Q: What does r2SCAN give for F_i^0 in SrAgAs (P63/mmc, hexagonal) (24-atom cell, μi = μi(pure element))?
A: The formation energy is -3.73 eV.

Task: estimate the MACE-MPA-0 (machine-learned potential) result for V_Ge^0 (site 2 of 3) in Ge3Si5 (P3m1, trigonal) (Si-rich case, periodic cell with 32 atoms).
Answer: formation energy 2.82 eV

Task: estimate the PBEsol result for N_i^0 in w-aluminium nitride (Al-rich case, periodic cell with 48 atoms).
Answer: formation energy 7.59 eV

Task: estimate the PBE result for V_C^0 in SnCSi6 (P-42m, tetragonal) (32-atom cell, μi = μi(pure element)).
Answer: formation energy 0.47 eV

Q: What does SCAN give for H_i^0 in MoRuP (P31m, trigonal) (27-atom cell, μi = μi(pure element)) (remark: doubtful: it includes the strain energy of another functional's geometry)?
A: The formation energy is 0.54 eV.

Q: What does r2SCAN give for a neutral Pt-on-Se antisite (site 8 of 8) in Pt5S2Se8 (P1) (30-atom cell, from the pure elements) (remark: doubtful: it includes the strain energy of another functional's geometry)?
A: The formation energy is 1.32 eV.

Task: estimate the r2SCAN result for B_i^0 in W3Mo2N5 (Cm, monoclinic) (30-atom cell, μi = μi(pure element)) (remark: doubtful).
Answer: formation energy 2.54 eV

Task: estimate the LDA result for Ba_Sr^0 in BaSr2Hf3O9 (P4/mmm, tetragonal) (30-atom cell, μi = μi(pure element)) (remark: doubtful: it includes the strain energy of another functional's geometry).
Answer: formation energy -0.29 eV

Task: estimate the RPBE result for C_i^0 in LiTiO2 (I41/amd, tetragonal) (32-atom cell, μi = μi(pure element)) (remark: doubtful: it includes the strain energy of another functional's geometry).
Answer: formation energy 5.32 eV

Task: estimate the PBEsol result for H_i^0 in TaNb2C3 (P2/m, monoclinic) (24-atom cell, μi = μi(pure element)).
Answer: formation energy 1.68 eV

Task: estimate the PET-OMAD-S (machine-learned potential) result for V_As^0 (site 1 of 2) in BaSrPd4As4 (C2/m, monoclinic) (30-atom cell, μi = μi(pure element)).
Answer: formation energy 1.72 eV

Q: What does LDA give for Se_i^0 in PbSnSe2 (R-3m, rhombohedral) (28-atom cell, μi = μi(pure element)) (remark: doubtful)?
A: The formation energy is 1.92 eV.

Q: What does PBEsol give for a neutral N vacancy in InN (F-43m) (32-atom cell, In-rich)?
A: The formation energy is 1.41 eV.

Task: estimate the PBE result for a neutral Si-on-Sn antisite (next to 4 Sn) in SiSn (P3m1) (24-atom cell, Si-rich) (remark: doubtful: it includes the strain energy of another functional's geometry).
Answer: formation energy 0.10 eV

Task: estimate the LDA result for V_In^0 (site 2 of 2) in In2AlN3 (Cmc21, orthorhombic) (24-atom cell, μi = μi(pure element)) (remark: doubtful: it includes the strain energy of another functional's geometry).
Answer: formation energy 6.80 eV

Task: estimate the r2SCAN result for a neutral N vacancy (next to 2 Ge and 1 Sn) in Sn3Ge3N8 (P-6) (28-atom cell, from the pure elements).
Answer: formation energy 1.92 eV

Task: estimate the r2SCAN+SOC result for C_i^0 in B1 zirconium(III) nitride (N-rich case, periodic cell with 32 atoms) (remark: doubtful: it includes the strain energy of another functional's geometry).
Answer: formation energy 4.03 eV

Task: estimate the PBE result for V_Rh^0 in D019 MoRh3 (Mo-rich case, periodic cell with 24 atoms).
Answer: formation energy 1.94 eV

Q: What does PBEsol give for O_i^0 in ferroelectric lithium metaniobate (R3c, rhombohedral) (40-atom cell, μi = μi(pure element)) (remark: doubtful: it includes the strain energy of another functional's geometry)?
A: The formation energy is 1.35 eV.

Q: What does PBE give for Zn_i^0 in MgHg2Zn3S6 (Cm, monoclinic) (24-atom cell, μi = μi(pure element))?
A: The formation energy is 1.14 eV.

Q: What does PBE give for a neutral O vacancy in Ba2NaOsO6 (Fm-3m) (30-atom cell, from the pure elements)?
A: The formation energy is 2.73 eV.

Task: estimate the r2SCAN+rVV10 result for V_W^0 (next to 6 Te) in WSTe (P-6m2, hexagonal) (36-atom cell, μi = μi(pure element)).
Answer: formation energy 2.44 eV

Q: What does rev-vdW-DF2 give for V_Zr^0 in ZrPtSSe3 (P3m1, trigonal) (24-atom cell, μi = μi(pure element))?
A: The formation energy is 6.64 eV.

Q: What does PBE give for Pb_i^0 in MgPbZr2S6 (Pm, monoclinic) (30-atom cell, μi = μi(pure element)) (remark: doubtful: it includes the strain energy of another functional's geometry)?
A: The formation energy is 0.43 eV.